Compound & Space group & System & Theory & Result \\
\hline
hafnium tantalum platinum sulfide HfTa2Pt2S10 & C2/m, no. 12 & biaxially strained by +1.5% in the (100) plane, cell otherwise fixed & r2SCAN meta-GGA & density of states within about 0.4 eV of the Fermi energy 0.314 states/eV per atom \\
Al-Ni compound Al3Ni2 & Cmmm, no. 65 & - & HSE06 hybrid DFT & volume per atom 14 Å3/atom \\